According to r²SCAN+U, Ba16Mn7GaO32 in C2/m has a shear elastic modulus of 51 GPa and an E-modulus of 132 GPa.